First-principles data

zinc-blende GaSb (F-43m), vacancy of Ga, net spin 1 μB at charge -2 and 0 μB at charge -3 | HISS (remark: such values missed their lab check) | relaxation energy (charge -2, from the geometry of charge -3): 0.11 eV | Huang Rhys factor (charge -2, from the geometry of charge -3): 11 | effective phonon energy (charge -2, along the -2/-3 configuration coordinate): 9 meV | relaxation energy (charge -3, from the geometry of charge -2): 0.16 eV | Huang Rhys factor (charge -3, from the geometry of charge -2): 15 | effective phonon energy (charge -3, along the -2/-3 configuration coordinate): 11 meV
cubic yttrium oxide, point defect Ni_Y, Y site in a shell of 6 O, mean radius 2.28 Å, charge states +2 and +1 with net moments of 1 μB and 0 μB respectively, the +2 state being metastable | HSE06 (remark: the same atoms are lower as another defect; from an extrapolated curve; such values missed their lab check) | relaxation energy (charge +2, from the geometry of charge +1): 0.90 eV | Huang Rhys factor (charge +2, from the geometry of charge +1): 24
A-type lanthanum oxide, point defect Fe_La, total magnetic moment 4 μB for q = -1 and 3 μB for q = -2 | r2SCAN (remark: it has rearranged away from the named sites; such values missed their lab check) | relaxation energy (charge -1, from the geometry of charge -2): 1.61 eV
alpha-quartz silica (P3221, trigonal), nearest-neighbor C_O–P_Si pair, total spin moment of 1 μB in the +2 charge state and 2 μB in the +1 charge state, with a metastable structure in the +1 charge state | HISS (remark: one charge is never the lowest (negative U); it has rearranged away from the named sites; a lower electronic state was found; the pair isn't bound at some charges; such values missed their lab check) | relaxation energy (charge +2, from the geometry of charge +1): 2.18 eV | relaxation energy (charge +1, from the geometry of charge +2): 3.30 eV